| crystal | case | functional | remark | Bader charge on the attacked Na atom [e] | q_Bader(leaving O) [e] | net Bader charge on the reacting molecule's O [e] | transferred-H Bader charge [e] |
|---|---|---|---|---|---|---|---|
| Na2Si2O5 glass | reaction Na-O + H2O → Na-OH + H-O of one molecule with one Na-O bond, at one 2.23 Å bond picked as typical, with the attacked Na bonded to 5 O, and the leaving O to 1 Si and 3 Na at angles of 97°, 97° and 134° to the bond, at the transition state | r2SCAN+rVV10 | a learned potential made the glass; other bonds change too; the attacked bond doesn't fully break | 0.87 | -1.46 | -1.38 | 0.62 |